Calculated properties

Task: estimate the SevenNet-l3i5 (machine-learned potential) result for orthorhombic TiNiSi in Pnma (-1.5% biaxial strain in the (010) plane, other dimensions held).
Answer: energy relative to the unstrained cell 7.047 meV/atom and mean in-plane stress, positive in tension -5.891 GPa

Q: What does EAM (force field) give for PdAu in R-3m (-0.5% biaxial strain in the (0001) plane)?
A: The energy relative to the unstrained cell is 0.563 meV/atom and the mean in-plane stress, positive in tension is -1.154 GPa.

Q: What does PET-OMat-S (machine-learned potential) give for Co₃O₄ in Fd3̄m (+0.8% biaxial strain in the (111) plane)?
A: The energy relative to the unstrained cell is 1.355 meV/atom and the mean in-plane stress, positive in tension is 2.782 GPa.

Task: estimate the LAK result for InAlPSb in Pmm2 (+3% shear strain between [010] and [100]).
Answer: energy relative to the unstrained cell 1.736 meV/atom and shear stress 0.668 GPa

Task: estimate the Stillinger-Weber (force field) result for Hg₂STe in P4̄m2 (-1% biaxial strain in the (001) plane).
Answer: energy relative to the unstrained cell 0.866 meV/atom and mean in-plane stress, positive in tension -0.471 GPa

Task: estimate the DFT (LDA) result for La2Co3Cu3 in Pmmm (+1.2% biaxial strain in the (001) plane).
Answer: energy relative to the unstrained cell 1.243 meV/atom

Task: estimate the GFN1-xTB (tight binding) result for In₃GaN₃As in P3m1 (+1% biaxial strain in the (11-20) plane).
Answer: energy relative to the unstrained cell 1.388 meV/atom and mean in-plane stress, positive in tension 1.206 GPa

Q: What does DFT (PBEsol) give for SnSi3O8 in P3 (+3% biaxial strain in the (0001) plane)?
A: The energy relative to the unstrained cell is 5.385 meV/atom and the mean in-plane stress, positive in tension is 2.555 GPa.

Q: What does DFT (LDA) give for Pb₄Te₃Se in Pm3̄m (-2% uniaxial strain along [110])?
A: The energy relative to the unstrained cell is 2.043 meV/atom and the uniaxial stress, positive in tension is -1.115 GPa.

Task: estimate the DFT (r2SCAN) result for Ga8SnGeO16 in P-1 (-2% biaxial strain in the (010) plane).
Answer: energy relative to the unstrained cell 9.087 meV/atom and mean in-plane stress, positive in tension -6.265 GPa

Q: What does EAM (force field) give for Ti₃Al₅ in Pmmm (+2% biaxial strain in the (010) plane)?
A: The energy relative to the unstrained cell is 2.699 meV/atom and the mean in-plane stress, positive in tension is 1.147 GPa.

Task: estimate the GFN1-xTB (tight binding) result for HfTi₄N₅ in R3̄m (-1% biaxial strain in the (0001) plane).
Answer: energy relative to the unstrained cell 1.968 meV/atom and mean in-plane stress, positive in tension -4.402 GPa